Calculated properties

Calculations on an O atom (of a hydroxyl; neighbours In at 2.12 Å (which has 6 O), In at 2.13 Å (6 O); H at 0.963 Å; 0.96 Å from the defect) at interstitial H (charge +1; as a hydroxyl; nearest metals In at 2.6 Å, In at 2.7 Å, Ga at 3.0 Å, Ga at 3.0 Å and Zn at 3.4 Å) in a-InGaZnO4 with HSE06 on r2SCAN geometries (remark: such values missed their lab check; a learned potential made the glass; the sign means little, as η is near 1) yield a ¹⁷O QCC (C_Q) of -7.43 MHz and a η (EFG) of 0.93.